{"compound": "chlorinated (-111) facet of m-HfO2 carrying 9.2 Cl per square nanometre", "system": "ligand transfer Cl* + Hhfac → hfac* + HCl, which hands hfac to a top Hf atom (originally bonded to 4 O and 3 Cl), 1.31 nm² cell", "method": "r2SCAN+rVV10", "remark": "a far lower form of the product probably exists; includes the strain of a crowded layer", "length of the new O-Hf bond in the product [Å]": 2.16}